Calculated properties

Calculations on a Ti atom (in ClHOTi; bonded to O and Cl, and to 2 O of the surface) of the adsorbed product of the step (O)2TiCl2* + H2O → (O)2TiCl(OH)* + HCl (earlier: TiCl4 binds at O-H and loses Cl as HCl, then the grafted group loses Cl as HCl to another O-H) on OH-terminated anatase TiO2(001) (4.7 terminal OH nm⁻²) (adsorbate coverage of 0.78 per nm²) with r²SCAN+rVV10 (remark: the real surface's full reconstruction is left out; the product may have lower forms) yield a r(Ti-O) of 1.81 Å, a r(Ti-Cl) of 2.23 Å, a closest Ti–O contact distance to the surface of 1.77 Å, a d_max(Ti–O) to the surface of 1.78 Å and a vertical position with respect to the top non-H surface atom prior to adsorption of 1.1 Å.